CF2 adsorbed on amorphous SiO2 with 2.1 OSiMe3 and 2.1 OH per nm², coverage 0.69 per nm², reacted: CHF2 (with H from the surface, on C) by RPBE-D3//r2SCAN+rVV10 (remark: not checked against measurements; one small patch, and a learned potential made the glass; the surface is metastable, as it has a lower form; other products may be lower) → reactive adsorption energy E_ads vs. gas-phase adsorbate (more negative = stronger binding) -2.58 eV